- β-Si3N4(0001), bare and reconstructed, recoil ejection of Si from the surface, kick along the outward normal to the Si atom, which has 4 Si-N bonds to the surface and lies 0.61 Å below the highest atom, 1.50 nm² cell at 0 K, one trajectory after a recoil of 19.68 eV: r2SCAN molecular dynamics E_kin,⊥ of the Si atom at 4.74 fs 17.06 eV, E_kin,⊥ of the Si atom at 9.93 fs 14.47 eV, E_kin,⊥ of the Si atom at 14.57 fs 12.43 eV, E_kin,⊥ of the Si atom at 20.62 fs 10.17 eV, E_kin,⊥ of the Si atom at 27.5 fs 7.37 eV, E_kin,⊥ of the Si atom at 34.11 fs 5.63 eV